Calculated properties

crystal  system  method  remark  result
Mo(CO)6 adsorbed on the Mo(321) surface precovered with 10.8 × 10^14 O atoms/cm²  lateral cell area: 1.67 nm²  rev-vdW-DF2  this method missed its lab check on clean surfaces; an adsorbed state may be short-lived  adsorbate binding energy (negative = attractive) -0.48 eV
Co(CO)3(NO) adsorbed on the mixed cobalt/silicon-terminated (100) face of CoSi already covered with 5.1 CH3 species per square nanometer  lateral cell area: 1.17 nm²  optB88-vdW//rev-vdW-DF2  the same calculation in rev-vdW-DF2 missed its lab check on clean surfaces; the surface itself rearranges; the layer rearranges into a higher form than its reference, and a lower one may exist; an adsorbed state may be short-lived  adsorbate binding energy (negative = attractive) -2.29 eV
Ta(NtBu)(NEt2)3 adsorbed on fluorinated rutile TiO2(110), with 5.2 terminal F and 5.2 bridging F per nm²  molecularly adsorbed at 0.65 per nm²  RPBE-D3//r2SCAN+rVV10  not checked against measurements; the gap nearly closes, so it's sensitive to the cell and method; depends on the slab's thickness; the surface is metastable, as it has a lower form  electronic adsorption energy ΔE_ads, exothermic negative -1.91 eV
SiH4 adsorbed on the Si-terminated (110) face of Mo3Si after preadsorption of 3.7 PF3 species per nm²  lateral cell area: 1.35 nm²  optB88-vdW//rev-vdW-DF2  the same calculation in rev-vdW-DF2 missed its lab check on clean surfaces; the layer rearranges into a higher form than its reference, and a lower one may exist  adsorbate binding energy (negative = attractive) -0.91 eV; ΔΔE_ads vs. clean surface (positive = weaker binding) 0.34 eV
SiH3N(CH3)2 adsorbed on Ni/Si-terminated NiSi(010) (axes b < a < c)  -  rev-vdW-DF2  this method missed its lab check; some starts fell apart, so it may be short-lived  adsorbate binding energy (negative = attractive) -1.71 eV; E_f (vs. CH4(g), NH3(g), SiH4(g), H2(g)) -0.09 eV
SiH2Cl2/C54-TiSi2(111) (Si termination, CH3CH(CH3)O precoverage 4.4 nm⁻²)  lateral cell area: 1.36 nm²  optB88-vdW//rev-vdW-DF2  the same calculation in rev-vdW-DF2 missed its lab check on clean surfaces; the surface itself rearranges; the layer rearranges into a lower form than its reference; an adsorbed state may be short-lived; the search may have missed a lower arrangement of the layer  adsorbate binding energy (negative = attractive) -0.37 eV
SiH2Cl2 on clean Ge(111)-(2×2) with adatoms and rest atoms  molecularly adsorbed at 0.60 per nm²  HSE06-D3//r2SCAN+rVV10  the same calculation in r2SCAN+rVV10 missed its lab check; at best metastable, as a reacted form is lower in r2SCAN+rVV10  electronic adsorption energy ΔE_ads, exothermic negative -0.57 eV
CH3CHO adsorbate on Ir(100)  -  r2SCAN+rVV10//rev-vdW-DF2  the same calculation in rev-vdW-DF2 missed its lab check; some starts fell apart, so it may be short-lived  adsorbate binding energy (negative = attractive) -1.40 eV; formation energy taking CH4(g), H2O(g) and H2(g) as reference states 1.47 eV
acetic acid adsorbed on AlN(10-10), with one NH2 on each top Al and one H on each top N  molecularly adsorbed at 1.08 per nm²  r2SCAN+rVV10  not checked against measurements; at best metastable, as a reacted form is lower in r2SCAN+rVV10  electronic adsorption energy ΔE_ads, exothermic negative -0.69 eV
SiCl4_ad on the Si termination of tetragonal MoSi2(112) already bearing I adatoms at an areal density of 5.6 nm⁻²  lateral cell area: 1.24 nm²  r2SCAN+rVV10//rev-vdW-DF2  the same calculation in rev-vdW-DF2 missed its lab check on clean surfaces; the surface itself rearranges  adsorbate binding energy (negative = attractive) -0.34 eV; ΔΔE_ads vs. clean surface (positive = weaker binding) 0.08 eV
GaMe3 adsorbed on GaN(10-10), with one F on each top Ga and one H on each top N  coverage 1.01 per nm², intact  ωB97M-V//r2SCAN+rVV10  not checked against measurements; at best metastable, as a reacted form is lower in r2SCAN+rVV10  electronic adsorption energy ΔE_ads, exothermic negative -0.87 eV
Ru(acac)2(CO)2 adsorbed on Ru(0001) precovered with 5.0 O per nm²  1.59 nm² cell, acac: acetylacetonate  optB88-vdW//rev-vdW-DF2  the same calculation in rev-vdW-DF2 missed its lab check on clean surfaces  adsorbate binding energy (negative = attractive) -2.51 eV; ΔΔE_ads vs. clean surface (positive = weaker binding) 0.25 eV
O3 adsorbed on Rh(211) precovered with 1.7 hfac per nm²  1.78 nm² cell, hfac: hexafluoroacetylacetonate  RPBE//rev-vdW-DF2  the same calculation in rev-vdW-DF2 missed its lab check on clean surfaces; it may split as it lands; the layer has a lower arrangement that the search missed; the search may have missed a lower arrangement of the layer  adsorbate binding energy (negative = attractive) -2.31 eV
atomic I adsorbed on Al-terminated θ-CuAl2(001) precovered with 15.7 Al per nm²  lateral cell area: 1.46 nm²  RPBE//rev-vdW-DF2  the same calculation in rev-vdW-DF2 missed its lab check on clean surfaces  adsorbate binding energy (negative = attractive) -2.41 eV; ΔΔE_ads vs. clean surface (positive = weaker binding) -0.02 eV
RhF6 adsorbed on Si-terminated MnP-type RhSi(011) (axes b < a < c) precovered with 3.8 N(CH3)2 per nm²  lateral cell area: 1.58 nm²  RPBE//rev-vdW-DF2  the same calculation in rev-vdW-DF2 missed its lab check on clean surfaces; the layer rearranges into a higher form than its reference, and a lower one may exist  adsorbate binding energy (negative = attractive) -5.28 eV
CH3CCC(CH3)O(ads) on (Al,Rh)-terminated RhAl(110) with O preadsorbed at 5.9 nm⁻²  lateral cell area: 1.01 nm²  RPBE//rev-vdW-DF2  the same calculation in rev-vdW-DF2 missed its lab check on clean surfaces; the surface itself rearranges  adsorbate binding energy (negative = attractive) -1.42 eV; ΔΔE_ads vs. clean surface (positive = weaker binding) 0.02 eV